Simulation summary

| Formula | Space group | Method | Remark | Result |
|---|---|---|---|---|
| rhombohedral CaMg2Zn2In2 | #166 | r2SCAN | - | ε2 at 0.5 eV excluding the intraband (Drude) term 13; ε2 at 0.75 eV excluding the intraband (Drude) term 16; ε2 at 1 eV excluding the intraband (Drude) term 25; ε2 at 1.25 eV excluding the intraband (Drude) term 44; ε2 at 1.5 eV excluding the intraband (Drude) term 35; ε2 at 2 eV excluding the intraband (Drude) term 26 |
| rhombohedral TiV2MoO6 | #146 | r2SCAN+U | - | hydrostatic pressure coefficient of the energy gap -4.0 meV/GPa; calculated slope of Eg versus the natural logarithm of volume 0.82 eV; calculated slope of the minimum direct gap vs. ln(V/V0) 1.03 eV; d(log moment)/d(log volume) 0.46; hydrostatic bulk modulus 204 GPa |
| triclinic C6H7ClINO4 | #2 | r2SCAN+rVV10 | - | mean Bader charge on carbon atoms 0.01 e; mean Bader charge on hydrogen atoms 0.27 e; mean Bader charge on oxygen atoms -1.05 e; mean Bader charge on nitrogen atoms -1.16 e; mean Bader charge on iodine atoms 0.14 e; mean Bader charge on chlorine atoms 3.31 e |
| W2CoRh | I4/mmm | r2SCAN | - | Co spin moment magnitude (with SOC) 0.96 Bohr magnetons |
| NbVNi2 | P4/mmm | r2SCAN | - | dNN(Nb–V) 2.60 Å; Ni–Ni nearest-neighbor distance 2.60 Å |
| CuMgPdO4 | Imma | r2SCAN+U | - | mean Bader charge on copper atoms 1.22 e; mean Bader charge on magnesium atoms 1.75 e; mean Bader charge on palladium atoms 1.51 e; mean Bader charge on oxygen atoms -1.12 e |
| tetragonal Sr6CaMg | #139 | r2SCAN | - | density of states at the Fermi level 0.91 per eV per atom |
| hexagonal Pb7Br2F12 | #174 | r2SCAN shifted to the HSE06 gap | - | RI at 589 nm (polarization ⊥ c) 2.01; refractive index nc at 589 nm 2.05 |
| cubic MgHfCu2 | #225 | r2SCAN | metallic, and in good metals electrons carry most of the heat | bulk-to-shear modulus ratio 1.98; vl 4.71 km s⁻¹; shear sound velocity 2.59 km s⁻¹; mean sound speed 2.89 km s⁻¹; Debye temperature θD 344 K; amorphous limit of the lattice thermal conductivity 0.88 W/(m K) |
| orthorhombic Rb3Pt2O4 | #63 | HSE06 | - | highest Pt on-site moment magnitude within atom-centered spheres 0.30 Bohr magnetons |
| tetragonal La2GeWO8 | #82 | r2SCAN shifted to the HSE06 gap | - | RI at 589 nm (polarization ⊥ c) 2.06; refractive index nc at 589 nm 2.01 |
| GeClF3 | P21 | r2SCAN+rVV10 | - | CBM effective mass 0.74 m0 |
| triclinic Ta2Se9 | #2 | r2SCAN+rVV10 | - | elastic constant C24 8.4 GPa; elastic constant C25 5.4 GPa; elastic constant C26 7.1 GPa; elastic constant C34 11.0 GPa; elastic constant C35 10.0 GPa; elastic constant C36 6.3 GPa |
| monoclinic KAuCl4 | #14 | r2SCAN+rVV10 | - | principal EFG component Vzz at the K site -0.79 ×10²¹ V/m²; potassium electric field gradient (EFG) asymmetry parameter 0.31; size of the K NMR quadrupolar coupling CQ 1.14 MHz |
| cubic MgNbCoIr | #216 | r2SCAN | - | DOS at the Fermi level (SOC included) 0.40 per eV per atom; cohesive energy with SOC 5.16 eV/atom |
| rhombohedral PtRhTe2 | #160 | r2SCAN+rVV10 | - | atomic volume 22.5 Å³ per atom |